amorphous InGaZnO4 of low density (5.53 g/cm³), Zn atom (bonded to 5 O; to 4 O without the defect; 3.63 Å from the defect) at interstitial H (charge -1; as H on metal; nearest metals Zn at 1.7 Å, In at 1.9 Å, Ga at 3.1 Å, Ga at 3.4 Å and Zn at 3.4 Å) / r2SCAN (remark: not checked against measurements; a learned potential made the glass; usually not the lowest form at this charge; without the cell's charged background, about 0.2 eV higher per unit of positive charge; with the core hole its sign may differ) / Zn 1s binding energy shift without final-state effects, relative to the Zn average in the defect-free film -0.03 eV / initial-state ΔBE(Zn 1s) vs. the same atom without the defect -0.11 eV